1. H/Si(001)-(2×1), H-covered everywhere but the reaction site, reaction SiH3Cl(g) → SiH3* + Cl* (dissociative adsorption) at the two atoms of one dimer (bare Si and bare Si), surface supercell of 2.36 nm²: HSE06-D3(BJ)//r²SCAN+rVV10 with a CCSD(T) cluster correction (remark: r2SCAN+rVV10 missed its lab check on barriers) forward reaction barrier from the adsorbed state 0.32 eV, transition-state energy relative to the separated reactants -0.16 eV, ΔE‡_rev 2.30 eV, energetic span of the reaction path (largest rise from any state to a later one) 0.32 eV
2. low-quartz SiO2 (0001) surface covered with geminal silanols at 9.7 OH groups per nm², etch step (*O)SiF3 + COF2(g) → *OCOF + SiF4(g) (COF2 breaking the last Si-O back bond; once the site has reacted with 1 HF), in-plane cell area of 1.44 nm²: r²SCAN+rVV10 (remark: this method missed its lab check on barriers) ΔE‡ relative to the adsorbed reactants 2.68 eV, transition-state energy relative to the separated reactants 2.37 eV, Ea,rev (from adsorbed products) 2.61 eV